First-principles data

Formula & Symmetry & System & Method & Remark & Result \\
\hline
Sc-Ni-Au compound Sc$_{3}$NiAu$_{2}$ & P4/mmm & at the lattice parameters of Sc$_{3}$NiZn$_{2}$ & GGA-PBEsol & - & density of states within about 0.2 eV of the Fermi level 0.774 states/eV per atom; Drude plasma energy (mean over directions) 5.628 eV; Drude plasma energy (in the basal plane) 5.960 eV; Drude plasma energy (along c) 4.897 eV; resistivity times mean free path, ρλ (mean over directions) 8.577 10⁻¹⁶ Ω m²; resistivity times mean free path, ρλ (in the basal plane) 8.069 10⁻¹⁶ Ω m² \\
Ru-Al compound RuAl$_{7}$ & Cmmm & - & GGA-PBEsol & - & density of states within about 0.2 eV of the Fermi level 0.467 states/eV per atom; shear modulus (Hill average) 40.23 GPa; Young's modulus (Hill average) 108.2 GPa; Poisson's ratio (Hill average) 0.345; longitudinal speed of sound in a polycrystal 6.516 km/s; transverse speed of sound in a polycrystal 3.171 km/s \\
Zr$_{3}$TiP$_{2}$Se$_{4}$ & Pm & - & optB88-vdW & doubtful & density of states within about 0.2 eV of the Fermi level 0.431 states/eV per atom \\
Y-Li-Ag compound Y$_{3}$Li$_{2}$Ag & P4/mmm & - & r²SCAN & - & density of states within about 0.2 eV of the Fermi level 0.822 states/eV per atom; Drude plasma energy (mean over directions) 3.759 eV; Drude plasma energy (in the basal plane) 4.053 eV; Drude plasma energy (along c) 3.088 eV; resistivity times mean free path, ρλ (mean over directions) 15.38 10⁻¹⁶ Ω m²; resistivity times mean free path, ρλ (in the basal plane) 13.46 10⁻¹⁶ Ω m² \\
Ni-Au-Sn compound Ni$_{2}$AuSn$_{2}$ & P3m1 & under 6 GPa & r²SCAN & - & density of states within about 0.2 eV of the Fermi level 0.364 states/eV per atom \\
ScPS$_{2}$ & C2/c & - & GGA-PBEsol & - & density of states within about 0.2 eV of the Fermi level 0.370 states/eV per atom \\
NbSi$_{3}$C$_{4}$ & Cm & - & GGA-PBEsol & - & density of states within about 0.2 eV of the Fermi level 0.351 states/eV per atom \\
δ-Pd$_{2}$Al$_{3}$ & - & ε$_{biax}$ = +1% in the (11$\bar{2}$0) plane & HSE & - & density of states within about 0.2 eV of the Fermi level 0.210 states/eV per atom; energy relative to the unstrained cell 2.610 meV/atom; mean in-plane stress, positive in tension 2.498 GPa \\
cadmium lead antimonide CdPbSb$_{2}$ & I$\bar{4}$2d & at the lattice parameters of CdSnSb$_{2}$ & TM & - & density of states within about 0.2 eV of the Fermi level 0.086 states/eV per atom \\
hexagonal diamond Sn & P63/mmc & - & GGA-PBEsol & - & density of states within about 0.2 eV of the Fermi level 0.053 states/eV per atom \\
ordered CdSe$_{0.8}$Te$_{0.2}$ & C2/m & - & GGA-PBEsol & - & density of states within about 0.2 eV of the Fermi level 0.250 states/eV per atom \\
D0a TiCu$_{3}$ & - & uniaxial strain ∥ [010]: -3% & AM05 & - & density of states within about 0.2 eV of the Fermi level 0.680 states/eV per atom \\
silver tin antimonide AgSnSb$_{2}$ & Cmmm & - & GGA-PBEsol & doubtful & density of states within about 0.2 eV of the Fermi level 0.483 states/eV per atom \\
TaGa2Al & I-4m2 & - & GGA-PBEsol & - & density of states within about 0.2 eV of the Fermi level 0.156 states/eV per atom; mean Fermi velocity 3.865 10⁵ m/s; shear modulus (Hill average) 100.8 GPa; Young's modulus (Hill average) 245.2 GPa; elastic constant C11 261.8 GPa; elastic constant C12 118.2 GPa \\
B2 IrAl & Pm$\bar{3}$m & uniaxial strain ∥ [001]: -2.25% & GGA-PBEsol & - & density of states within about 0.2 eV of the Fermi level 0.375 states/eV per atom; mean Fermi velocity 3.101 10⁵ m/s; energy relative to the unstrained cell 6.484 meV/atom; uniaxial stress, positive in tension -7.146 GPa \\
Ba-Mg-Zn compound Ba$_{3}$Mg$_{2}$Zn & P4/mmm & - & AM05 & - & density of states within about 0.2 eV of the Fermi level 0.756 states/eV per atom \\